Computed values

BaNb3S6 (P63/mcm)
functional: DFT-r2SCAN
electric field gradient (EFG) V<sub>zz</sub> at barium nuclei: -15.6 ×10²¹ V/m²
Ba-site field-gradient asymmetry parameter: 0.00
magnitude of C<sub>Q</sub>(Ba): 88.8 MHz
maximum barium nuclear quadrupole resonance (NQR) frequency: 44.4 MHz
electric field gradient (EFG) V<sub>zz</sub> at sulfur nuclei: -2.43 ×10²¹ V/m²
S-site field-gradient asymmetry parameter: 0.25

Sc-Pd-Ga compound ScPd<sub>5</sub>Ga (P4/mmm)
functional: DFT-r2SCAN
electric field gradient (EFG) V<sub>zz</sub> at scandium nuclei: -0.64 ×10²¹ V/m²
Sc-site field-gradient asymmetry parameter: 0.00
magnitude of C<sub>Q</sub>(Sc): 3.39 MHz
maximum scandium nuclear quadrupole resonance (NQR) frequency: 0.726 MHz
electric field gradient (EFG) V<sub>zz</sub> at gallium nuclei: -1.55 ×10²¹ V/m²
Ga-site field-gradient asymmetry parameter: 0.00

Rh5GaAl4 (P4/mmm)
functional: DFT-r2SCAN
electric field gradient (EFG) V<sub>zz</sub> at gallium nuclei: -0.85 ×10²¹ V/m²
Ga-site field-gradient asymmetry parameter: 0.00
magnitude of C<sub>Q</sub>(Ga): 3.51 MHz
maximum gallium nuclear quadrupole resonance (NQR) frequency: 1.76 MHz

cesium strontium magnesium antimonide Cs<sub>2</sub>SrMgSb<sub>2</sub> (Ibam)
functional: r2SCAN+rVV10
electric field gradient (EFG) V<sub>zz</sub> at cesium nuclei: -5.13 ×10²¹ V/m²
Cs-site field-gradient asymmetry parameter: 0.70
magnitude of C<sub>Q</sub>(Cs): 0.426 MHz
maximum cesium nuclear quadrupole resonance (NQR) frequency: 0.086 MHz
electric field gradient (EFG) V<sub>zz</sub> at strontium nuclei: 5.65 ×10²¹ V/m²
Sr-site field-gradient asymmetry parameter: 0.49